Calculated properties

Ba2Pt4Ga3Sn in P-4m2, #115, neutral Sn on the Pt site (SnPt) (site 2 of 3), 30 atoms/cell by DFT (PBEsol) -> density of states within about 0.4 eV of the Fermi energy 0.493 states/eV per atom
Fe2Co3Ge in P-3m1, #164 by DFT-LDA (remark: doubtful) -> density of states within about 0.4 eV of the Fermi energy 1.131 states/eV per atom, spin polarisation of the electronic states near the Fermi level -62.45 %
Nb4Se3S5 in Cm, #8 by optB88-vdW -> density of states within about 0.4 eV of the Fermi energy 0.547 states/eV per atom
Hf4AlGe7 in C2, #5, Si dopant on an Al site (SiAl), 1/4 substitution by hybrid DFT (HSE06) -> density of states within about 0.4 eV of the Fermi energy 0.174 states/eV per atom